DFT results

Compound; Symmetry; Case; Theory; Remark; Net p spin on the atom (in its PAW sphere) [electrons]
aluminum nitride; -; Li–Sc defect pair (LiAl–ScAl), charge -1, spin 1/2, about Cs symmetry, nucleus: N with 2 Al at 1.85 Å, 1 Sc at 2.05 Å and 1 Li at 2.29 Å, with the most spin; hybrid DFT (HSE06); -; 0.468
monoclinic hafnia; P21/c, No. 14; N–S defect pair (NO–SO), charge 0, spin 1/2, on the O site with 4 Hf at a mean 2.20 Å and the O site with 3 Hf at a mean 2.08 Å, about C1 symmetry, nucleus: O with 3 Hf at 2.02 to 2.23 Å, 4.86 Å from the atom with the most spin; hybrid DFT (HSE06); this charge is never the stable one; 0.021